Q: What does the DFT code (rVV10) give for Mg2(terephthalate)(terephthalate)(tetrazine)?
A: The host–guest binding energy for CF$_{4}$ is 25.0 kJ/mol, the host–guest binding energy for CHF$_{3}$ is 42.0 kJ/mol, the largest pore cavity diameter d$_{LCD}$ is 9.62 Å and the D$_{f}$ is 7.3 Å.